Computed values

a-In-Ga-O (cation ratio In:Ga = 2:1), O atom (bonded to 3 In and 1 Ga; 3.32 Å from the defect) at interstitial H (charge -1; as H on metal; nearest metals Ga at 1.8 Å, In at 1.9 Å, Ga at 2.5 Å, Ga at 2.9 Å and Ga at 3.1 Å) by r²SCAN (remark: such values missed their lab check; a learned potential made the glass; usually not the lowest form at this charge) => ¹⁷O quadrupolar coupling constant C_Q 3.72 MHz, asymmetry parameter of the nuclear quadrupole interaction 0.57
hexagonal BN, N–vacancy complex (N_B–V_B), at the measured lattice, charge 0, spin 1/2, about Cs symmetry, nucleus: B with 3 N at 1.39 to 1.49 Å, 1.39 Å from the atom with the most spin by r2SCAN on HSE06 geometries => nuclear quadrupole coupling constant of ¹¹B 3.41 MHz, net spin within the atom's Voronoi cell 0.011 electrons
OH-terminated α-cristobalite SiO2(101), 4.9 single SiOH/nm², reaction O-Co(MeCp)* + H2O → O-Co(OH)* + MeCpH (co-reactant's ligand exchange; following O-H* + Co(MeCp)2 → O-Co(MeCp)* + MeCpH; the grafted Co is bonded to one O and one OH of the surface), 1.63 nm² cell by transition-state theory on rev-vdW-DF2//r2SCAN+rVV10 (remark: r2SCAN+rVV10 missed its lab check on barriers; a higher saddle may lie on the way; a spin crossing wasn't calculated; the products lie above the transition state; the reference surface relaxed to a lower form) => lg(r/s⁻¹) per free surface site, gas → TS, 1 Torr, 300 °C -1.0, lg(r/s⁻¹) per free surface site, gas → TS, 1 Torr, 400 °C -0.6, log₁₀ of the first-order rate constant for reaction from the adsorbed state, in s⁻¹, at 100 °C -6.8, log₁₀ of the first-order rate constant for reaction from the adsorbed state, in s⁻¹, at 200 °C -2.6, log₁₀ of the first-order rate constant for reaction from the adsorbed state, in s⁻¹, at 300 °C 0.1, log₁₀ of the first-order rate constant for reaction from the adsorbed state, in s⁻¹, at 400 °C 2.0
gas-phase ligand exchange Al(CH3CH(CH3)O)(CH3)2 + SiCl(CH3)3 → Al(CH3CH(CH3)O)(CH3)Cl + Si(CH3)4 by transition-state theory with Eckart tunneling on ωB97M-V//ωB97X-D3(BJ) (remark: not checked against measurements) => base-10 logarithm of the limiting high-pressure rate constant k_∞ in cm³ molecule⁻¹ s⁻¹ at 100 °C -28.4, base-10 logarithm of the limiting high-pressure rate constant k_∞ in cm³ molecule⁻¹ s⁻¹ at 200 °C -25.9, base-10 logarithm of the limiting high-pressure rate constant k_∞ in cm³ molecule⁻¹ s⁻¹ at 300 °C -24.3, base-10 logarithm of the limiting high-pressure rate constant k_∞ in cm³ molecule⁻¹ s⁻¹ at 400 °C -23.1
a single Hf adatom at a close-packed step of V(110) by transition-state theory on RPBE with PBEsol's prefactor (remark: the same calculation in r2SCAN+rVV10 missed its lab check on barriers; only a scale, as the barrier is under 3 kT) => Γ_hop per path on the terrace at 250 °C 8.3e+10 s⁻¹, Γ_hop per path on the terrace at 400 °C 1.5e+11 s⁻¹
defect complex of N_O and H near the interface of amorphous HfO2 on amorphous InGaZn4O7, 6.7 Å into the amorphous InGaZn4O7 from interface 1 by TASK (remark: one site in one model; shallow levels aren't counted; the passivant doesn't stay bonded at the defect; includes a wider rearrangement of the stack; a more oxidized form may be more stable; its depth differs with its charge) => equilibrium charge state for E_F = E_VBM of a-InGaZn4O7 6 e
2L MoSSe (SeMoS–SMoSe, AbA BcB stacking), at -2% biaxial strain, sites lettered from the bottom, anions in capitals by r2SCAN+rVV10 (remark: not checked against measurements) => electron transfer from the bottom layer to the top layer 1.89 ×10¹² cm⁻²
(CH3)3CN dissociation step Mo((CH3)3CN)2(N(CH3)2)2* → Mo((CH3)3CN)(N(CH3)2)2* + (CH3)3CN* on Mo(321), NH precoverage 9.0 nm⁻², 1.67 nm² cell by r2SCAN+rVV10//rev-vdW-DF2 (remark: the same calculation in rev-vdW-DF2 missed its lab check on clean surfaces' barriers; the layer rearranges into a higher form than its reference, and a lower one may exist; it may split as it lands; the barrier may be far too high, as the path may not begin at the reactant's lowest pose; the search may have missed a lower arrangement of the layer; DFT didn't follow the whole path) => E_a from the adsorbed reactant 2.47 eV
B2Hf (P6/mmm), Co diffusion by exchange with a vacancy, on Hf's site, paired with a vacancy of Hf by RPBE on r2SCAN geometries (remark: not checked against measurements; an upper bound; activation energies built on it missed their lab check) => migration barrier within the (001) plane 4.44 eV, highest saddle-point energy for solute jumps, relative to the most stable solute–vacancy pair 1.29 eV
Si(100)-(2×1), with one OH and one H on each dimer, and every OH on the same side of the row, band of the bend of OH bonded to Si (mixed with the Si-O stretch of OH bonded to Si; 3 modes per cell) at the reacting site before the step O-H* + HfCl4 → O-HfCl3* + HCl, 1.2 nm² cell by rev-vdW-DF2 => intensity-weighted band center in the harmonic approximation 892 cm⁻¹
Ni2Si (Pnma), Ru at the Ni position (Ru_Ni), the lowest of the inequivalent sites, rich limits set by the pure elements or spontaneous vacancies, ignoring other compounds by RPBE on r2SCAN geometries (remark: not checked against measurements) => solution energy of Ru under Ni-rich conditions, relative to bulk Ru 0.05 eV, solution energy of Ru under Si-rich conditions, relative to bulk Ru -0.72 eV
a-Ga-Zn-O (cation ratio Ga:Zn = 1:1), O atom (bonded to 2 Ga and 2 Zn; to 2 Ga and 1 Zn without the defect; 2.84 Å from the defect) at interstitial H (charge -1; as a hydroxyl; nearest metals Zn at 2.5 Å, Ga at 2.6 Å, Ga at 2.6 Å, Zn at 2.7 Å and Zn at 2.9 Å) by HSE06 on r2SCAN geometries (remark: such values missed their lab check; a learned potential made the glass; metals trap two of the electrons) => ¹⁷O quadrupolar coupling constant C_Q 2.24 MHz
MgO2Zn (Pmc21), Ce at the Zn position (Ce_Zn), an ordered alloy by HSE (remark: not checked against measurements) => 0–0 transition energy for electron capture starting from charge state +2 2.03 eV, reorganisation energy λ for electron capture by a centre of charge +2 1.09 eV, average phonon energy ⟨ħω⟩ for electron trapping at a defect of charge +2 77 meV, S (Huang–Rhys, lower bound) for e⁻ capture at q = +2 14.1, classical barrier for electron capture by multiphonon emission at a center of charge +2 0.21 eV, PL peak position for radiative electron capture by the +2 charge state 0.95 eV
Al(CH3)2* + RhCl3* → Al(CH3)2Cl* + RhCl2* on RhAl(110) (Al/Rh termination) by r2SCAN+rVV10//rev-vdW-DF2 (remark: the same calculation in rev-vdW-DF2 missed its lab check; close to its periodic image, so may depend on the cell's size; no saddle, as the path falls straight to the products) => energy of the highest point on the proposed path relative to the reactants adsorbed separately 0.07 eV
wurtzite AlN (P63mc), Ag on Al's site, charge +1, 3 unpaired electrons, no free-carrier scattering, averaged over directions by r2SCAN + T-matrix and Boltzmann transport (remark: this method missed its lab check on dopants that give free carriers; the defect's scattering is probably a little low; leaves out scattering by the defect's spin or reorientation) => critical defect concentration for a 10% drop in κ_L at 300 K 2.1e+18 per cm³, critical defect concentration for a 50% drop in κ_L at 300 K 4.4e+19 per cm³
baddeleyite-type HfO2, W–vacancy complex (W_Hf–V_Hf), charge -1, spin 1/2, about C1 symmetry, nucleus: Hf with 7 O at 2.04 to 2.24 Å, 2.22 Å from the atom with the most spin by PBEsol on HSE06 geometries (remark: this charge is never the stable one; the isotropic part lacks core polarization) => ¹⁷⁷Hf Fermi contact hyperfine interaction -16.2 MHz, dipolar ¹⁷⁷Hf hyperfine coupling constant T (A∥ = a_iso + 2T) -0.44 MHz
Si0.5Ge0.5(100)-2×1 with 1 ML of Cl (one on every dimer atom), surface Si atom (bonded to Si and 2 Ge, and to O of the adsorbate; 2.7 Å below the adsorbate-free surface's top heavy atom) beside intact adsorbed O2, coverage 0.82 per nm² by r2SCAN on r2SCAN+rVV10 geometries (remark: one random arrangement of the alloy; at best metastable, as a reacted form is lower; a bond of the surface opens) => Si Bader charge (ground state) 1.04 e, Bader charge of Si with the core hole (hole charge included) 0.03 e
Hf(NH3)I4* → HfI4* + NH3* on Hf/N-terminated HfN(100) by harmonic transition-state theory on rev-vdW-DF2 (remark: this method missed its lab check on barriers; only an estimate, as no saddle converged) => 200 °C forward rate constant, log10(k/s⁻¹) 5.2, 300 °C forward rate constant, log10(k/s⁻¹) 6.8, 400 °C forward rate constant, log10(k/s⁻¹) 8.0, log10 k_b (s⁻¹ per site, unit coverages) at 300 °C 5.8
α-Al2O3, Hg at the Al position (Hg_Al), charge +1, spin 1, about C3 symmetry, nucleus: Hg with 6 O at 2.06 to 2.17 Å, part of the defect and with the most spin by PBEsol on HSE06 geometries (remark: the isotropic part lacks core polarization) => A_iso(¹⁹⁹Hg) -593 MHz, anisotropic ¹⁹⁹Hg hyperfine constant b (A∥ = a + 2b) -9.95 MHz
H2O2 adsorbed on Rh(111) precovered with 6.0 Cl per nm², 1.01 nm² cell by RPBE//rev-vdW-DF2 (remark: the same calculation in rev-vdW-DF2 missed its lab check on clean surfaces; an adsorbed state may be short-lived) => adsorption energy E_ads (negative = bound) -0.01 eV, ΔE_ads relative to the clean surface (positive = weaker adsorption) 0.06 eV
rutile GeO2 (P42/mnm), Al on Ge's site next to Al on Ge's site, in its lowest form at each charge by HSE (remark: not checked against measurements) => charge-state transition level (-/0) referenced to the VBM 0.24 eV, pressure coefficient of the (0/-1) transition level relative to the valence band maximum -6 meV/GPa, linear pressure coefficient of E_CBM − ε(0/-1) 59 meV/GPa
restructured hydroxylated hexagonal La2O3(0001) carrying OH, following ligand exchange of 5.0 OH nm⁻² for Br, removal of one surface atom as LaBr3(g), 1.20 nm² cell by RPBE//r2SCAN+rVV10 (remark: not checked against measurements; a rebuilt layer, which a real surface needn't reach; an upper bound) => removal energy of the most easily removed site found, with surface species providing any ligands 3.37 eV
amorphous multicomponent oxide with In, Ga and Zn cations in a mole ratio of 1:1:2, O atom (bonded to 1 In and 2 Zn; to 1 In and 3 Zn without the defect; 1.52 Å from the defect) at interstitial H (charge +1; as a hydroxyl; nearest metals Zn at 2.4 Å, Zn at 2.4 Å, Zn at 2.5 Å, In at 2.7 Å and Zn at 2.8 Å) by LAK on r2SCAN geometries (remark: such values missed their lab check; a learned potential made the glass; includes a lasting rearrangement of the glass) => ¹⁷O quadrupolar coupling constant C_Q 2.50 MHz
atomic H adsorbed on Al-terminated θ-CuAl2(001) precovered with 1.1 iPr-amd per nm², 1.83 nm² cell, iPr-amd: N,N'-diisopropylacetamidinate by r2SCAN+rVV10//rev-vdW-DF2 (remark: the same calculation in rev-vdW-DF2 missed its lab check on clean surfaces) => formation energy referenced to gas-phase H2 -0.18 eV
Ge(100)-(2×1), with one OH and one H on each dimer, and every OH on the same side of the row, reaction O-H* + Si2Cl6 → O-Si(SiCl3)Cl2* + HCl (first ligand exchange; SiCl3 = trichlorosilyl), 1.28 nm² cell by RPBE//r2SCAN+rVV10 (remark: not checked against measurements) => binding energy before reaction (negative if bound) 0.74 eV, reaction energy ΔE, separated reactants → separated products 0.19 eV, E_rxn with the gaseous product still adsorbed, relative to the separated reactants 0.48 eV, product desorption energy -0.28 eV
the reaction SiH3N(CH3)2* → N(CH3)2* + SiH3* on Si-terminated C54-TiSi2(111) precovered with 10.3 Cl per nm², 1.36 nm² cell by harmonic transition-state theory on r2SCAN+rVV10//rev-vdW-DF2 (remark: the same calculation in rev-vdW-DF2 missed its lab check on clean surfaces' barriers; the layer has a lower arrangement that the search missed; the barrier may be too high, as the path starts above the reactants' lowest state; the surface itself rearranges; counts from the reactant's rearranged layer; the top may be too high, as its layer is in a higher form than the reactant's; may include a further rebuilding of the surface; DFT didn't follow the whole path; may be too fast, as any rise to the separated fragments isn't counted) => log10 of the reactive sticking coefficient at 300 °C, neglecting site blocking by the layer -28.3
reaction ZrCpCl3* → Zr(cyclo[CCHCHCHCH])Cl3* + H* on Si-terminated ZrSi2(021) (axes c < a < b) by rev-vdW-DF2 (remark: this method missed its lab check; the barrier may be too low, as DFT didn't follow the whole path) => E_a from the adsorbed reactant 1.22 eV, E_TS − E(gas-phase reactant) -0.33 eV
amorphous multicomponent oxide with In, Ga and Zn cations in a mole ratio of 1:3:6, In atom (bonded to 5 O; 3.73 Å from the defect) at an O vacancy (charge +2; the missing O was bonded to 3 In and 1 Zn; nearest metals Zn at 2.4 Å, In at 2.4 Å, In at 2.5 Å, In at 2.7 Å and In at 2.9 Å) by LAK on r2SCAN geometries (remark: such values missed their lab check, which had only other elements; a learned potential made the glass; includes a lasting rearrangement of the glass) => ¹¹⁵In nuclear quadrupole coupling constant (C_Q) -177 MHz
gaseous PbH3, name: lead trihydride by binary-encounter-Bethe (BEB) theory on G0W0 levels//ωB97X-D3(BJ) (remark: not checked against measurements; too low, as an outer core shell is left out) => total electron-impact ionization cross section at 70 eV 5.93 Å², total electron-impact ionization cross section at 100 eV 5.31 Å², total electron-impact ionization cross section at 200 eV 3.74 Å², total electron-impact ionization cross section at 500 eV 2.01 Å², total electron-impact ionization cross section at 1000 eV 1.17 Å²
CaO(100) at zero adsorbate coverage, reaction Ca* + 2 CH3OH(g) → Ca vacancy holding 2 H + Ca(OCH3)2(g) at a top Ca atom (originally bonded to 5 O), 1.37 nm² cell by HSE06-D3(BJ)//r2SCAN+rVV10 (remark: r2SCAN+rVV10 missed its lab check on which materials etch) => overall ΔE per removed atom 2.22 eV
GaSb (F-43m), S substituting for Sb at the Sb core of a 90° Shockley partial, Burgers vector 1/6⟨112⟩, line along ⟨110⟩, glide plane (111), core structure: glide set, with the double-period reconstruction, one defect per 17.3 Å of line by dielectric-dependent r2SCAN hybrid on r2SCAN geometries (remark: the same calculation in r2SCAN missed its lab check in Si; includes the potential of a charged line, which depends on the cell; an electronic state is unsure) => E_b to the dislocation (E_b > 0 attractive), E_F at midgap, q_core = -1, q_bulk = +1 1.11 eV
reactant complex of the gas-phase oxidative addition Ir(EtCp) + HBr → IrH(EtCp)Br, triplet by ωB97X-D3(BJ) => entropy with respect to the infinitely separated reactants (298 K, 1 bar) -137.6 J/(mol K), Hirshfeld partial charge summed over the first reactant's atoms -0.20 e, N_α − N_β on the first reactant fragment 1.91